rev-vdW-DF2 run on Q³ α-cristobalite SiO2(101) surface (4.9 SiOH nm⁻²), band of the bend of OH bonded to Si (the lower in wavenumber of 2 such; one mode per cell) at the reacting site after the step Zn-O-H* + Hf(NMe2)4 → Zn-O-Hf(NMe2)3* + HNMe2 (earlier: ZnMe2 binds at O-H and loses Me as CH4, then H2O replaces the grafted group's Me with OH, releasing CH4), slab model with a cell area of 1.6 nm² (remark: such values missed their lab check in r2SCAN+rVV10; the product may have lower forms) finished: harmonic vibrational wavenumber ν̃ = 1005 cm-1